{"formula": "Cs2W3O9(TeO3)", "sg": "P63", "case": "element: Te", "xc": "r²SCAN, harmonic", "root-mean-square displacement of Te along one axis at 298 K by r2SCAN [Å]": 0.093}
{"formula": "Ag2AuI3", "sg": "C2", "xc": "DFT-HSE06", "calculated least direct gap [eV]": 2.95}
{"formula": "Tl2ZnI4", "sg": "P21", "xc": "DFT-HSE06", "calculated least direct gap [eV]": 3.55}
{"formula": "CaTiO3", "sg": "R-3", "case": "temperature: 600", "xc": "Boltzmann equation in r²SCAN", "mean lattice thermal conductivity in r2SCAN at 600 K [W/(m K)]": 4.2}
{"formula": "BaNd2S4", "sg": "I-42d", "xc": "DFT-r2SCAN", "remark": "4f levels left out", "calculated least direct gap [eV]": 2.44}
{"formula": "CdGaPS", "sg": "Pmn21", "xc": "DFT-HSE06", "calculated least direct gap [eV]": 2.14, "density [g/cm³]": 4.49, "energy above competing phases [meV/atom]": 29}
{"formula": "YAgS2", "sg": "R-3m", "xc": "DFT-r2SCAN", "remark": "without LO-TO splitting", "top optical phonon [cm-1]": 277}
{"formula": "Mg7H12F2", "sg": "P2/m", "xc": "DFT-HSE06", "calculated band gap [eV]": 5.02}
{"formula": "CaPbBr4", "sg": "P21/c", "xc": "rev-vdW-DF2", "energy of formation [eV/atom]": -1.49}
{"formula": "SrMgSi", "sg": "Pnma", "xc": "r²SCAN with independent particles and r²SCAN's gap, at long wavelengths", "long-wave birefringence by independent particles": 0.345, "long-wave refractive index by independent particles": 4.07}
{"formula": "Mg2Ir3Ge", "sg": "Cmmm", "xc": "DFT-PBEsol", "product of λ and the phonons' mean square energy [meV²]": 39, "logarithmic mean energy of the phonons that couple [meV]": 15.0}
{"formula": "CaMg2Ag", "sg": "Cmcm", "case": "wavelength: 350, thickness: 10", "xc": "DFT-PBEsol", "least plasma energy over polarisations [eV]": 4.00, "ratio of the second-greatest to the greatest of the three principal plasma energies": 1, "reflectance at 350 nm [%]": 62, "plasmonic quality −ε1/ε2 at 350 nm": 1.42, "lightness L*": 89, "redness a*": -3}
{"formula": "Ti2Pd2In", "sg": "P4/mbm", "xc": "DFT-r2SCAN", "volume [Å³/atom]": 17.0}
{"formula": "LiBiOF2", "sg": "P4/nmm", "xc": "DFT-r2SCAN", "density [g/cm³]": 7.40, "energy above competing phases [meV/atom]": 36, "cohesive energy [eV/atom]": 4.09}
{"formula": "PaRhGa2", "sg": "Cmcm", "xc": "DFT-r2SCAN", "spin polarisation of the current, negative for the minority spin [%]": 0.0}
{"formula": "TlAlO2", "sg": "I-42d", "xc": "DFT-HSE06", "net moment [μB/atom]": 0.00}